According to PBEsol+DMFT, Ti₃IrCo₂ (space group P-3m1, No. 164) has a max. long-lived d moment (PM state) of 0.784 μB, a largest instantaneous d-electron local moment of 1.619 μB and a ratio of the quasiparticle effective mass to the band mass of 1.861.
At the PBEsol+DMFT level, LiNbO3-type TiFeO₃ shows a max. long-lived d moment (PM state) of 3.808 μB and a largest instantaneous d-electron local moment of 3.838 μB.
According to PBEsol+DMFT, CaFeNiSi₂ (space group I-4m2, No. 119) has a max. long-lived d moment (PM state) of 0.308 μB, a largest instantaneous d-electron local moment of 1.717 μB and a ratio of the quasiparticle effective mass to the band mass of 1.300.
At the PBEsol+DMFT level, MoN (space group Pm-3m) shows a max. long-lived d moment (PM state) of 0.039 μB, a largest instantaneous d-electron local moment of 1.703 μB and a ratio of the quasiparticle effective mass to the band mass of 1.114.
According to PBEsol+DMFT, HfFeMg4 (space group F-43m) (remark: not the ground state) has a max. long-lived d moment (PM state) of 1.672 μB and a largest instantaneous d-electron local moment of 2.367 μB.
At the PBEsol+DMFT level, CrGa (space group P4/nmm, No. 129) shows a max. long-lived d moment (PM state) of 0.238 μB, a largest instantaneous d-electron local moment of 1.992 μB and a ratio of the quasiparticle effective mass to the band mass of 1.312.
According to PBEsol+DMFT, Nb₃Ga₄ (space group Immm, No. 71) has a max. long-lived d moment (PM state) of 0.157 μB, a largest instantaneous d-electron local moment of 1.760 μB and a ratio of the quasiparticle effective mass to the band mass of 1.124.
According to PBEsol+DMFT, MgV₂O₆ (space group P-31m, No. 162) has a max. long-lived d moment (PM state) of 0.013 μB and a largest instantaneous d-electron local moment of 1.445 μB.
According to PBEsol+DMFT, CoIn₂TiO₆ (space group R3, No. 146) has a max. long-lived d moment (PM state) of 2.846 μB and a largest instantaneous d-electron local moment of 2.875 μB.
At the PBEsol+DMFT level, CaCu5-type LaNi₅ shows a max. long-lived d moment (PM state) of 0.193 μB, a largest instantaneous d-electron local moment of 1.032 μB and a ratio of the quasiparticle effective mass to the band mass of 1.836.
According to PBEsol+DMFT, PrPd₂In (space group Fm-3m, No. 225) has a max. long-lived d moment (PM state) of 0.016 μB, a largest instantaneous d-electron local moment of 0.733 μB and a ratio of the quasiparticle effective mass to the band mass of 1.011.
At the PBEsol+DMFT level, ordered FeSi₀.₂₅Ge₀.₇₅ (space group Im-3m, No. 229) shows a max. long-lived d moment (PM state) of 0.150 μB, a largest instantaneous d-electron local moment of 1.642 μB and a ratio of the quasiparticle effective mass to the band mass of 1.344.
According to PBEsol+DMFT, LiLa2RuO6 (space group P21/c) has a max. long-lived d moment (PM state) of 2.318 μB and a largest instantaneous d-electron local moment of 2.642 μB.
At the PBEsol+DMFT level, Nb2FeIr2CoAl2 (space group P-4m2) shows a max. long-lived d moment (PM state) of 1.374 μB and a largest instantaneous d-electron local moment of 2.028 μB.
At the PBEsol+DMFT level, PdCu₂Te₆ (space group P-31m, No. 162) shows a max. long-lived d moment (PM state) of 0.009 μB, a largest instantaneous d-electron local moment of 0.811 μB and a ratio of the quasiparticle effective mass to the band mass of 1.005.
According to PBEsol+DMFT, MgMnCuPt (space group F-43m, No. 216) (remark: not the ground state) has a max. long-lived d moment (PM state) of 3.707 μB and a largest instantaneous d-electron local moment of 3.814 μB.
At the PBEsol+DMFT level, TlMnBr₃ (space group Pm-3m, No. 221) shows a max. long-lived d moment (PM state) of 4.839 μB and a largest instantaneous d-electron local moment of 4.855 μB.
At the PBEsol+DMFT level, FeNi₉Cu₂ (space group P4/mmm, No. 123) shows a max. long-lived d moment (PM state) of 2.476 μB and a largest instantaneous d-electron local moment of 2.714 μB.
According to PBEsol+DMFT, tetragonal ZnV₂O₄ (under biaxial strain of +3% in the (001) plane) has a max. long-lived d moment (PM state) of 1.911 μB and a largest instantaneous d-electron local moment of 2.137 μB.
According to PBEsol+DMFT, TaNi (space group Pm-3m, No. 221) has a max. long-lived d moment (PM state) of 0.133 μB, a largest instantaneous d-electron local moment of 1.060 μB and a ratio of the quasiparticle effective mass to the band mass of 1.202.
At the PBEsol+DMFT level, Co₃Pt₂PdNi₂ (space group Pmmm, No. 47) (-1.2% [001] uniaxial strain) shows a max. long-lived d moment (PM state) of 1.560 μB, a largest instantaneous d-electron local moment of 1.880 μB and a ratio of the quasiparticle effective mass to the band mass of 3.755.
According to PBEsol+DMFT, VNi₂Se₆ (space group C2/m, No. 12) (cell parameters taken from VNi₂Te₆) has a max. long-lived d moment (PM state) of 1.787 μB, a largest instantaneous d-electron local moment of 2.299 μB and a ratio of the quasiparticle effective mass to the band mass of 2.687.
According to PBEsol+DMFT, CoPt₂Pd₂ (space group I4/mmm, No. 139) (external pressure of 5 GPa) has a max. long-lived d moment (PM state) of 1.283 μB, a largest instantaneous d-electron local moment of 1.802 μB and a ratio of the quasiparticle effective mass to the band mass of 1.993.
At the PBEsol+DMFT level, Mn₂Co₂PtNi₃ (space group C2/m, No. 12) (remark: not the ground state) shows a max. long-lived d moment (PM state) of 3.356 μB and a largest instantaneous d-electron local moment of 3.556 μB.